crystal & symmetry & system & method & remark & result \\
\hline
diamond cubic Si & - & Liᵢ-Au_Si, charge -1, spin 1/2, about C1 symmetry, nucleus: Si with 4 Si at 2.33 to 2.36 Å, 5.92 Å from the atom with the most spin & DD-PBE0 on HSE06 geometries & the isotropic part lacks core polarization & isotropic ²⁹Si hyperfine coupling a -19.0 MHz; axial ²⁹Si hyperfine coupling b (A∥ = a + 2b) -3.46 MHz \\
N₂ on Rh(111) at an initial Cp coverage of 1.9 nm⁻² & - & 1.57 nm² cell & rev-vdW-DF2 & - & shortest bond from adsorbate N to surface Rh 1.91 Å; N-N bond length within the adsorbate 1.12 Å \\
bare α-Al2O3(0001) & - & surface Al atom (bonded to 3 O, and to Cl of the adsorbate; 0.7 Å above the adsorbate-free surface's top heavy atom) beside intact adsorbed WOCl4, coverage 0.73 per nm² & r2SCAN on r2SCAN+rVV10 geometries & partly dissociated, with a bond stretched by over 18%; at best metastable, as a reacted form is lower; a bond of the surface opens & Bader charge of Al (ground state) 2.47 e; Bader charge of Al (with the core hole, counting its charge) 2.88 e \\
MgZn₃Se₄ & No. 215 & Ta_Zn center, an ordered alloy, with the pure elements as reservoirs & r2SCAN with HSE06 band edges & not checked against measurements & formation energy with Fermi level in mid gap 2.17 eV; most stable charge with Fermi level in mid gap 1 e \\